First-principles data

HISS run on anatase (TiO2), Co replacing Ti, total spin moment of 4 μB in the -1 charge state and 3 μB in the -2 charge state finished: configuration-coordinate difference ΔQ between the q = -1 and q = -2 equilibrium geometries = 1.44 amu^½ Å, maximum atomic displacement between charge states -1 and -2 = 0.18 Å
DD-r²SCAN run on zinc-blende SiGe [F-43m], interstitial Cu, an ordered alloy, net spin 0 μB at charge +1 and 1 μB at charge 0 finished: configuration-coordinate difference ΔQ between the q = +1 and q = 0 equilibrium geometries = 0.42 amu^½ Å, maximum atomic displacement between charge states +1 and 0 = 0.02 Å
HSE06 run on O_i point defect near the interface of a-HfO2 on a-Al2O3, d = 3.1 Å from interface 1 into a-HfO2, first shell: 2 Hf / 1 O (charge +2), 3 Hf (charge -2) (remark: one site in one model; includes a wider rearrangement of the stack; the defect moves or rebonds away from this site; not converged with the cell's size; this method missed its lab check; includes rebonding) finished: configuration-coordinate difference ΔQ between the 0 and -2 charge states = 36.9 amu^½ Å
r2SCAN run on diamond (C), substitutional Ag, total spin moment of 2 μB in the -1 charge state and 1 μB in the -2 charge state (remark: the spin is unsure) finished: configuration-coordinate difference ΔQ between the q = -1 and q = -2 equilibrium geometries = 0.79 amu^½ Å, maximum atomic displacement between charge states -1 and -2 = 0.06 Å
HSE06 run on m-HfO2, pair made of C replacing O and Si replacing Hf, at the O site with 4 Hf neighbors (average distance 2.20 Å), spin moment 1 μB in the +1 charge state and 0 μB in the 0 charge state (remark: it has rearranged away from the named sites; one charge is never the lowest (negative U)) finished: configuration-coordinate difference ΔQ between the q = +1 and q = 0 equilibrium geometries = 2.79 amu^½ Å, maximum atomic displacement between charge states +1 and 0 = 0.15 Å
r2SCAN run on zinc-blende GaAs [F-43m], pair made of Be replacing Ga and an As vacancy, net spin moment: 0 μB for charge 0, 1 μB for charge -1, metastable defect configuration for charge 0 (remark: one charge is never the lowest (negative U)) finished: configuration-coordinate difference ΔQ between the q = 0 and q = -1 equilibrium geometries = 5.46 amu^½ Å, maximum atomic displacement between charge states 0 and -1 = 0.60 Å
r2SCAN run on α-Al2O3, Si replacing Al, total spin moment of 1 μB in the -2 charge state and 0 μB in the -3 charge state (remark: one charge would lose its carrier to a band) finished: configuration-coordinate difference ΔQ between the q = -2 and q = -3 equilibrium geometries = 5.12 amu^½ Å, maximum atomic displacement between charge states -2 and -3 = 0.73 Å
HSE06+D3(BJ) run on S_O near the a-HfO2/monolayer WS2 interface, at a depth of 1.3 Å in amorphous HfO2 from interface 1, 3-fold coordinated by Hf (remark: one site in one model; a metastable level; includes a wider rearrangement of the stack; this method missed its lab check; includes rebonding) finished: configuration-coordinate difference ΔQ between the +2 and +1 charge states = 13.6 amu^½ Å
HSE06 run on BN [F-43m], Fe on B's site, net spin 0 μB at charge +1 and 1 μB at charge 0, in a metastable form at charge 0 (remark: a lower electronic state was found) finished: configuration-coordinate difference ΔQ between the q = +1 and q = 0 equilibrium geometries = 0.89 amu^½ Å, maximum atomic displacement between charge states +1 and 0 = 0.10 Å
HISS run on β-Ga2O3 [C2/m], C on O's site next to a vacancy of O, on the O site with 3 Ga neighbours at a mean 1.91 Å and the O site with 4 Ga neighbours at a mean 2.01 Å, net spin 1 μB at charge -1 and 0 μB at charge -2, in a metastable form at charge -2 (remark: one charge is never the lowest (negative U)) finished: configuration-coordinate difference ΔQ between the q = -1 and q = -2 equilibrium geometries = 3.22 amu^½ Å, maximum atomic displacement between charge states -1 and -2 = 0.32 Å
DD-r²SCAN run on sphalerite (ZnS), S vacancy, total spin moment of 0 μB in the 0 charge state and 1 μB in the -1 charge state finished: configuration-coordinate difference ΔQ between the q = 0 and q = -1 equilibrium geometries = 5.97 amu^½ Å, maximum atomic displacement between charge states 0 and -1 = 0.32 Å
HSE06 run on gallium on the hafnium site near the interface of a-HfO2 on a-InGaZn4O7, at a depth of 1.0 Å in amorphous HfO2 from interface 1, 7-fold coordinated by O (remark: one site in one model; includes a wider rearrangement of the stack; involves a charge at which the stack's own anions bond to each other; not converged with the cell's size; this method missed its lab check; includes rebonding) finished: configuration-coordinate difference ΔQ between the +1 and -1 charge states = 23.3 amu^½ Å
DD-r²SCAN run on alpha-quartz SiO2 [P3221], pair made of C replacing Si and F replacing O, net spin moment: 0 μB for charge +1, 1 μB for charge 0, metastable defect configuration for charge 0 finished: configuration-coordinate difference ΔQ between the q = +1 and q = 0 equilibrium geometries = 2.69 amu^½ Å, maximum atomic displacement between charge states +1 and 0 = 0.19 Å
r2SCAN run on wurtzite GaN, pair made of Fe replacing Ga and an interstitial H atom, net spin moment: 5 μB for charge +1, 4 μB for charge 0, metastable defect configuration for charge +1 finished: configuration-coordinate difference ΔQ between the q = +1 and q = 0 equilibrium geometries = 4.18 amu^½ Å, maximum atomic displacement between charge states +1 and 0 = 1.00 Å
HSE06 run on rutile SnO2, N replacing O, total spin moment of 2 μB in the +1 charge state and 1 μB in the 0 charge state (remark: one charge is never the lowest (negative U)) finished: configuration-coordinate difference ΔQ between the q = +1 and q = 0 equilibrium geometries = 3.00 amu^½ Å, maximum atomic displacement between charge states +1 and 0 = 0.19 Å
r2SCAN run on InGaZnO4 [P2/m], pair made of Al replacing Zn and a Ga vacancy, ordered cation arrangement, net magnetization 1 μB (q = -1), 0 μB (q = -2) (remark: one charge is never the lowest (negative U); the same atoms are lower as another defect) finished: configuration-coordinate difference ΔQ between the q = -1 and q = -2 equilibrium geometries = 1.17 amu^½ Å, maximum atomic displacement between charge states -1 and -2 = 0.06 Å